Simulation summary

a-InGaZnO₄ with 6.9 surface OH sites per nm², band of the rock of CH3 bonded to C (mixed with the C-C stretch of CH3 bonded to C; the 3rd highest in wavenumber of 3 such; 2 modes per cell) at the reacting site before the step O-SiH2(NHtBu)* + H2O → O-SiH2(OH)* + tBuNH2 (earlier: SiH2(NHtBu)2 binds at O-H and loses NHtBu as tBuNH2), 1.2 nm² supercell; r²SCAN+rVV10 (remark: not checked against measurements; one small patch, and a learned potential made the glass); IR intensity per cell with the field normal to the surface: 0.2 km/mol
Ge(100)-(2×1) with 0.5 ML OH and 0.5 ML H (one of each on every dimer, OH all on one side of the row), band of the skeletal bend at N bonded to two C and Hf (mixed with the skeletal bend at Hf bonded to three N and O; rock of CH3 bonded to C; 2 modes per cell) at the reacting site after the step O-H* + Hf(NEtMe)4 → O-Hf(NEtMe)3* + HNEtMe, 1.3 nm² supercell; r²SCAN+rVV10 (remark: not checked against measurements; the product may have lower forms); IR intensity per cell with the field normal to the surface: 4.1 km/mol
Q³ α-cristobalite SiO₂(101) surface (4.9 SiOH nm⁻²), band of the bend of OH bonded to Si (mixed with the Si-O stretch of OH bonded to Si; the lower in wavenumber of 2 such; one mode per cell) at the reacting site after the step O-H* + SiMe3(OMe) → O-SiMe2(OMe)* + CH4, 1.6 nm² supercell; PBEsol (remark: not checked against measurements; the product may have lower forms; rough, from few k-points); IIR per cell (in-plane, x + y): 7.3 km/mol
Ir(111), with a quarter layer of O in fcc hollows (2×2), band of the antisymmetric Pt-C stretch of CH bonded to two C and Pt (mixed with the skeletal bend at CH bonded to two C and Pt; one mode per cell) at the reacting site after the step Pt(MeCp)Me3 → C9H15Pt* + H* (Pt(MeCp)Me3 dissociates at a C-H bond of the ring's methyl), 1.0 nm² cell; PBEsol (remark: not checked against measurements; the product may have lower forms); IR intensity per cell with the field normal to the surface: 0.0 km/mol
β-Si3N4(0001) with 6.0 NH2 and 6.0 NH per nm², band of the C-C stretch of CH3 bonded to C (mixed with the C-C stretch of C bonded to three C and Ru; the lower in wavenumber of 2 such; one mode per cell) at the reacting site after the step Ru(dmbd)(CO)3 → Ru(dmbd)(CO)2* + CO (dmbd = 2,3-dimethylbutadiene), 1.5 nm² cell; PBEsol (remark: not checked against measurements; the product may have lower forms); IR intensity per cell with the field normal to the surface: 2.9 km/mol
Si₀.₅Ge₀.₅(100) with OH on the Si atom and H on the Ge atom of every dimer, alternating sides along the row, band of the symmetric Si-C stretch of CH3 bonded to Si (mixed with the symmetric Si-O stretch of O bonded to two Si; the higher in wavenumber of 2 such; one mode per cell) at the reacting site after the step O-H* + SiMe3(NMe2) → O-SiMe3* + HNMe2, 1.2 nm² supercell; r²SCAN+rVV10 (remark: not checked against measurements; one random arrangement of the alloy; the product may have lower forms); IR intensity per cell with the field normal to the surface: 0.4 km/mol
hydroxylated α-Al₂O₃(0001) with a bridging OH density of 15.3 nm⁻², band of the symmetric Si-C stretch of CH3 bonded to Si (one mode per cell) at the reacting site after the step O-H* + SiMe2(NMe2)2 → O-SiMe2(NMe2)* + HNMe2, 1.4 nm² supercell; r²SCAN+rVV10 (remark: not checked against measurements; the product may have lower forms); IR intensity per cell with the field normal to the surface: 0.1 km/mol
bare hexagonal La2O3(0001), band of the La-O stretch of O bonded to Hf and two La (mixed with the Hf-Cl stretch of Cl bonded to Hf; one mode per cell) at the reacting site after the step HfCl4 → HfCl3* + Cl*, 1.2 nm² cell; rev-vdW-DF2 (remark: not checked against measurements; other bonds also changed, which the equation doesn't show; the product may have lower forms; less sure, as it couples to atoms that were held); IR intensity per cell with the field normal to the surface: 0.0 km/mol
zincblende ZnS(110) surface with one H₂S adsorbed per surface Zn atom and 1/3 of the molecules dissociated to SH + H, band of the less bonded S-H stretch of hydrogen-bonded SH2 bonded to Zn (the lower in wavenumber of 2 such; one mode per cell) at the reacting site after the step S-H* + SiMe3(NMe2) → S-SiMe3* + HNMe2, 1.2 nm² supercell; PBEsol (remark: not checked against measurements; the product may have lower forms); IR intensity per cell with the field normal to the surface: 20 km/mol
uncovered (0001) face of ruthenium, band of the in-plane vibration of H bonded to three Ru (the higher in wavenumber of 2 such; one mode per cell) at the reacting site before the step Me* + H* → CH4 (earlier: CH4 dissociates at a bond to H), 1.0 nm² supercell; rev-vdW-DF2 (remark: not checked against measurements); IR intensity per cell with the field normal to the surface: 0.0 km/mol
AlN(10-10), with one NH2 on each top Al and one H on each top N, band of the Hf-N stretch of N bonded to two C and Hf (mixed with the rock of CH3 bonded to N; rock of CH3 bonded to C; one mode per cell) at the reacting site after the step N-H* + Hf(NEtMe)4 → N-Hf(NEtMe)3* + HNEtMe, 0.9 nm² cell; r²SCAN+rVV10 (remark: not checked against measurements; noisy force constants; the product may have lower forms); IR intensity per cell with the field normal to the surface: 5.2 km/mol
uncovered (100) face of copper, band of the skeletal bend at N bonded to two C and two Cu (mixed with the rock of CH3 bonded to N; symmetric Cu-N stretch of N bonded to two C and two Cu; one mode per cell) at the reacting site after the step SiMe3(NMe2) → SiMe3* + NMe2*, 1.0 nm² supercell; rev-vdW-DF2 (remark: not checked against measurements; the product may have lower forms); IR intensity per cell with the field normal to the surface: 0.3 km/mol
otherwise H-terminated Si(110), band of the wag of BH2 bonded to two Ge (one mode per cell) at the reacting site after the step B2H6(g) → BH3* + BH3(g) (at two bonded surface atoms (bare Ge and bare Ge)), 1.3 nm² supercell; r²SCAN+rVV10 (remark: not checked against measurements; the product may have lower forms); IR intensity per cell with the field normal to the surface: 1.4 km/mol
Mo(110) covered by half a monolayer of O in 3-fold hollow sites with (2×1) periodicity, band of the bend of NH bonded to two Mo and N (the lower in wavenumber of 2 such; one mode per cell) at the reacting site after the step N2H4 → NHNH2* + H* (N2H4 dissociates at a bond to H), 1.1 nm² supercell; PBEsol (remark: not checked against measurements; the product may have lower forms); IR intensity per cell with the field normal to the surface: 0.0 km/mol
hydroxylated m-HfO₂(1̄11) with 2.3 terminal and 2.3 bridging OH groups per nm², band of the O-H stretch of OH bonded to Hf and Mo (one mode per cell) at the reacting site after the step O-MoF5* + H2O → O-MoF4(OH)* + HF (earlier: MoF6 binds at O-H and loses F as HF), 1.3 nm² supercell; rev-vdW-DF2 (remark: not checked against measurements; other bonds also changed, which the equation doesn't show; the product may have lower forms); IR intensity per cell with the field normal to the surface: 22 km/mol
uncovered (111) face of rhodium, band of the Zn-C stretch of CH2 bonded to C and Zn (one mode per cell) at the reacting site after the step ZnEt2 → ZnEt* + Et*, 1.0 nm² supercell; r²SCAN+rVV10 (remark: not checked against measurements; the product may have lower forms); IR intensity per cell with the field normal to the surface: 3.4 km/mol
uncovered (110) face of tungsten, band of the skeletal bend at Si bonded to three C and three W (mixed with the W-C stretch of CH3 bonded to Si and W; symmetric W-Si stretch of Si bonded to three C and three W; one mode per cell) at the reacting site after the step SiMe3(NMe2) → SiMe3* + NMe2*, 1.1 nm² supercell; r²SCAN+rVV10 (remark: not checked against measurements; the product may have lower forms); IR intensity per cell with the field normal to the surface: 4.7 km/mol